Within r2SCAN+rVV10//rev-vdW-DF2, the reaction Al(CH3CH(CH2)CH3)2* + NiCl2* → Al(CH3CH(CH2)CH3)2Cl* + NiCl* on Al-terminated NiAl(100) (remark: the same calculation in rev-vdW-DF2 missed its lab check) is found to have an E_a relative to separately adsorbed reactants of 0.68 eV.
the surface step CH2CCH2* + O* → CH2CCH* + OH* on the (111) face of platinum was studied in rev-vdW-DF2 (remark: this method missed its lab check), where its E_a relative to separately adsorbed reactants equals 1.29 eV.
Within optB88-vdW//rev-vdW-DF2, the reaction Ir(EtCp)(CO)2* + O* → Ir(cyclo[C(CHCH3)CHCHCHCH])(CO)2* + OH* on Ir(111) precovered with 7.4 O per nm² (in-plane cell area 1.61 nm²) (remark: the same calculation in rev-vdW-DF2 missed its lab check on clean surfaces' barriers) is found to have an E_a relative to separately adsorbed reactants of 1.14 eV.
the reaction Rh(EtCp)(chd)* + O* → Rh(chd)* + cyclo[C(CH2CH3)(O)CHCHCHCH]* on Rh(111) precovered with 7.6 O per nm² (1.57 nm² cell, chd: 1,3-cyclohexadiene) was studied in rev-vdW-DF2 (remark: this method missed its lab check on clean surfaces' barriers; the layer rearranges into a lower form than its reference; includes a transfer of charge that depends on the cell, and is probably overstated; the layer has a lower arrangement that the search missed; the layer rearranges into a higher form than its reference, and a lower one may exist; the search may have missed a lower arrangement of the layer; the path may rise further; only an estimate, as no saddle converged), where its E_a relative to separately adsorbed reactants equals 1.79 eV.